rigid-ion Morse (force field) gives SnSiO4 in P2 ((001) plane strained biaxially by -1%) a strain energy Es of 0.343 meV per atom and a mean biaxial stress (tension positive) of -0.355 GPa.

PET-OMat-S (machine-learned potential) predicts that SnNiRhMn in F-43m ((111) plane strained biaxially by +2%) has a strain energy Es of 10.15 meV per atom and a mean biaxial stress (tension positive) of 5.374 GPa.

r²SCAN gives wurtzite AlN in P63mc (+2% uniaxial strain along [11-20]) a strain energy Es of 4.311 meV per atom and a uniaxial stress (tension positive) of 6.670 GPa.

CHGNet 0.3.0 (machine-learned potential) gives SnGaCuAg5 in Pmm2 (ε_[100] = +0.75%, uniaxial) a strain energy Es of 0.078 meV per atom and a uniaxial stress (tension positive) of 0.175 GPa.

SevenNet-0 (machine-learned potential) gives Ba2OTe in R-3m (under biaxial strain of +1.5% in the (11-20) plane, other dimensions fixed) a strain energy Es of 4.298 meV per atom and a mean biaxial stress (tension positive) of 1.372 GPa.

GFN1-xTB (tight binding) gives Al5GaInAs7 in Cm (ε_[010] = -2%, uniaxial) a strain energy Es of 1.947 meV per atom and a uniaxial stress (tension positive) of -1.428 GPa.

SevenNet-0 (machine-learned potential) gives wurtzite gallium monoarsenide in P63mc (ε_[1-100] = -1.6%, uniaxial) a strain energy Es of 1.350 meV per atom and a uniaxial stress (tension positive) of -1.129 GPa.

SevenNet-l3i5 (machine-learned potential) predicts that Ni2PAs in C2/m ((100) plane strained biaxially by +1.6%) has a strain energy Es of 4.553 meV per atom and a mean biaxial stress (tension positive) of 3.377 GPa.

SevenNet-l3i5 (machine-learned potential) predicts that SnZnCdO4 in Pmma (ε_[001] = +3%, uniaxial) has a strain energy Es of 4.040 meV per atom and a uniaxial stress (tension positive) of 3.255 GPa.

MACE-MPA-0 (machine-learned potential) predicts that LaN3O6 in R3m (-3.6% biaxial strain in the (0001) plane) (remark: doubtful: it relaxed to a cell whose proportions differ from the given one's by over 8%) has a strain energy Es of 9.560 meV per atom and a mean biaxial stress (tension positive) of -2.939 GPa.

PBE predicts that KLaTi2O6 in P4/mmm (-0.8% biaxial strain in the (001) plane) has a strain energy Es of 1.682 meV per atom and a mean biaxial stress (tension positive) of -2.538 GPa.

rev-vdW-DF2 gives WMo3S6Te2 in Imm2 (+1.5% biaxial strain in the (010) plane) a strain energy Es of 6.007 meV per atom and a mean biaxial stress (tension positive) of 3.281 GPa.

PET-MAD-S 1.6 (machine-learned potential) predicts that Sn2CuAu in R-3 (under biaxial strain of +2% in the (0001) plane, other dimensions fixed) has a strain energy Es of 9.120 meV per atom and a mean biaxial stress (tension positive) of 3.341 GPa.

PBEsol gives Sn3GeSi2N8 in Pm ((010) plane strained biaxially by +1.5%) a strain energy Es of 5.781 meV per atom and a mean biaxial stress (tension positive) of 4.690 GPa.

PET-OMAD-S (machine-learned potential) gives AgCuBr2 in R3m (+1.5% uniaxial strain along [0001]) a strain energy Es of 0.680 meV per atom and a uniaxial stress (tension positive) of 0.606 GPa.

CHGNet 0.3.0 (machine-learned potential) gives a nanosheet of SnTaSe4 (uniaxial strain εxx = +1.5%, x ∥ shortest lattice vector) a strain energy Es of 0.478 meV per atom and a uniaxial stress (tension positive) of 0.284 N/m.

SevenNet-l3i5 (machine-learned potential) gives PNbS4 in I-4 ((001) plane strained biaxially by -1%) a strain energy Es of 0.308 meV per atom and a mean biaxial stress (tension positive) of -0.174 GPa.

GFN1-xTB (tight binding) predicts that GeSi7 in Amm2 ((100) plane strained biaxially by -1%) has a strain energy Es of 2.346 meV per atom and a mean biaxial stress (tension positive) of -1.698 GPa.

PET-OMat-S (machine-learned potential) predicts that MoW3O12 in P4/mmm ((110) plane strained biaxially by -2%) has a strain energy Es of 15.43 meV per atom and a mean biaxial stress (tension positive) of -8.756 GPa.

SevenNet-l3i5 (machine-learned potential) predicts that VNbO4 in Cmmm (+1% biaxial strain in the (010) plane) has a strain energy Es of 3.830 meV per atom and a mean biaxial stress (tension positive) of 5.198 GPa.

PBE predicts that Nb4TiN5 in I4/mmm (-0.5% biaxial strain in the (100) plane) has a strain energy Es of 0.716 meV per atom and a mean biaxial stress (tension positive) of -2.442 GPa.

PET-MAD-S 1.6 (machine-learned potential) gives monoclinic cobalt monogermanide ((001) plane strained biaxially by +1.5%) a strain energy Es of 5.193 meV per atom and a mean biaxial stress (tension positive) of 4.166 GPa.

PET-OMat-S+D3(BJ) (machine-learned potential) gives a nanosheet of WSSe (uniaxial strain εxx = +4%, x ∥ shortest lattice vector) a strain energy Es of 16.43 meV per atom and a uniaxial stress (tension positive) of 4.223 N/m.

GFN1-xTB (tight binding) gives InGa3Al2As6 in P3m1 (-0.5% biaxial strain in the (11-20) plane) a strain energy Es of 0.178 meV per atom and a mean biaxial stress (tension positive) of -0.233 GPa.

PBE gives β-SnS in Cmcm (-1.5% biaxial strain in the (100) plane) a strain energy Es of 2.381 meV per atom and a mean biaxial stress (tension positive) of -0.868 GPa.

PBE gives rock-salt zinc monoxide in Fm-3m ((111) plane strained biaxially by +1%) a strain energy Es of 1.690 meV per atom and a mean biaxial stress (tension positive) of 2.880 GPa.

PBEsol gives TiZrBa2O6 in P4/mmm (ε_[001] = -0.5%, uniaxial) a strain energy Es of 0.345 meV per atom and a uniaxial stress (tension positive) of -1.423 GPa.

PBEsol predicts that Ca4GeN4 in P21/c (under biaxial strain of +3% in the (010) plane, other dimensions fixed) has a strain energy Es of 17.23 meV per atom and a mean biaxial stress (tension positive) of 5.653 GPa.

r²SCAN gives Nb2WTiO8 in Pm (+1.6% biaxial strain in the (001) plane) (remark: doubtful) a strain energy Es of 4.543 meV per atom.

GFN1-xTB (tight binding) predicts that Ge3Si5 in Pm (uniaxially strained by -2.4% along [100], zero transverse strain) has a strain energy Es of 5.938 meV per atom and a uniaxial stress (tension positive) of -3.533 GPa.

PET-OMat-S+D3(BJ) (machine-learned potential) predicts that Zr2HfS5Se in P3m1 ([1-100], [11-20] shear strain component = +2.25%) has a strain energy Es of 1.724 meV per atom and a τ_shear of 1.125 GPa.

LDA predicts that ScGeSbTe4 in Cmme ((001) plane strained biaxially by +1.6%) has a strain energy Es of 3.812 meV per atom and a mean biaxial stress (tension positive) of 1.175 GPa.